Formula  Case  Functional  Remark  Hf-177 isotropic HFCC [MHz]  ¹⁷⁷Hf anisotropic hyperfine parameter b (A∥ = a + 2b) [MHz]
ferroelectric orthorhombic hafnium oxide  Al at the Hf position complexed with Ta at the Hf position, charge +1, spin 1/2, about C1 symmetry, nucleus: Hf with 7 O at 2.02 to 2.46 Å, 2.46 Å from the atom with the most spin  DD-PBE0 on HSE06 geometries  the electron may be partly the host's own; the isotropic part lacks core polarization  -8.87  0.34